Computed values

r2SCAN meta-GGA gives As₂ScY₂ in P4/mbm a magnetisation μ0M of 0.077 T and a spin polarization of the density of states at the Fermi level of 45 %.
r2SCAN+rVV10 gives AmO₈Tc₂ in P3̄m1 a magnetisation μ0M of 0.48 T and a spin polarization of the density of states at the Fermi level of 100 %.
r2SCAN meta-GGA predicts that Fe5Co6Ga in Immm has a magnetisation μ0M of 2.10 T and a spin polarization of the density of states at the Fermi level of 56 %.
r2SCAN+U predicts that BaCo₂F₆ in P3̄1m has a magnetisation μ0M of 0.49 T.
r2SCAN meta-GGA predicts that Ni5Pt6Sn in Immm has a magnetisation μ0M of 0.40 T and a spin polarization of the density of states at the Fermi level of -64 %.
r2SCAN meta-GGA gives Y12Co6Si in Im-3 a magnetisation μ0M of 0.014 T and a spin polarization of the density of states at the Fermi level of 5 %.
r2SCAN+U gives Cs₂Cu₃F₁₀Ni in P1̄ a magnetisation μ0M of 0.047 T.
r2SCAN meta-GGA predicts that U2AsON in P3m1 has a magnetisation μ0M of 0.52 T and a spin polarization of the density of states at the Fermi level of 100 %.
r2SCAN meta-GGA predicts that Mg₉Rh₄Sc₁₁ in Cmmm has a magnetisation μ0M of 0.020 T and a spin polarization of the density of states at the Fermi level of -1 %.
r2SCAN+U+rVV10 predicts that CsV(C2O4)2·6H2O in C2/m has a magnetisation μ0M of 0.071 T.
r2SCAN meta-GGA predicts that VCoRhGa in F-43m has a magnetisation μ0M of 0.45 T and a spin polarization of the density of states at the Fermi level of 99 %.
r2SCAN meta-GGA predicts that PtPu₂ in Pnma has a magnetisation μ0M of 1.82 T and a spin polarization of the density of states at the Fermi level of 71 %.